Calculated properties

Within vdW-DF-cx, trigonal Mn2MoS4Se2 (P3m1, no. 156) is found to have a density of states within about 0.2 eV of the Fermi level of 0.409 states/eV per atom, a spin polarisation near the Fermi level of 75.66 % and a largest spin moment on one atom of 1.210 μB.

Within SCAN, tetragonal NiAuAg4 (P4/mmm, no. 123) is found to have a density of states within about 0.2 eV of the Fermi level of 0.497 states/eV per atom.

Within optPBE-vdW, MgRuCo2C (P4/mmm) is found to have a density of states within about 0.2 eV of the Fermi level of 0.983 states/eV per atom, a spin polarisation near the Fermi level of -2.60 % and a largest spin moment on one atom of 0.330 μB.

Within LDA, Pd8Ag (I4/mmm) (+3.6% biaxial strain in the (001) plane) is found to have a density of states within about 0.2 eV of the Fermi level of 1.861 states/eV per atom.

Within r2SCAN, tetragonal HfIr8 (I4/mmm, no. 139) is found to have a density of states within about 0.2 eV of the Fermi level of 1.075 states/eV per atom.

Within LDA, cubic Gd3SnO (Pm-3m, no. 221) is found to have a density of states within about 0.2 eV of the Fermi level of 1.548 states/eV per atom, a spin polarisation near the Fermi level of -49.86 % and a largest spin moment on one atom of 6.847 μB.

tetragonal FeCo4In5 (P4/mmm, no. 123) (+1.6% uniaxial strain along [110], other dimensions held) was studied in PBEsol, where its density of states within about 0.2 eV of the Fermi level equals 0.834 states/eV per atom, its spin polarisation near the Fermi level equals -13.80 %, its largest spin moment on one atom equals 2.291 μB, its energy relative to the unstrained cell equals 2.343 meV/atom and its uniaxial stress, positive in tension equals 3.419 GPa.

cubic BaCaTaNbO6 (F-43m, no. 216) was studied in rSCAN, where its density of states within about 0.2 eV of the Fermi level equals 0.264 states/eV per atom.

Within PBEsol, trigonal NiAgPd2Al2 (P3m1, no. 156) is found to have a density of states within about 0.2 eV of the Fermi level of 0.427 states/eV per atom.

Within rSCAN, fluorite-type nickel disilicide (+1.5% biaxial strain in the (001) plane, other dimensions held) is found to have a density of states within about 0.2 eV of the Fermi level of 0.278 states/eV per atom and a mean Fermi velocity of 7.355 10⁵ m/s.

Within r2SCAN+SOC, tetragonal WAl2 (I4/mmm, no. 139) is found to have a density of states within about 0.2 eV of the Fermi level of 0.759 states/eV per atom.

Within TPSS, FeSi-type chromium monosilicide (remark: doubtful: the average over energy may be far from the value at the Fermi level itself, and can even change the other way) is found to have a density of states within about 0.2 eV of the Fermi level of 1.037 states/eV per atom.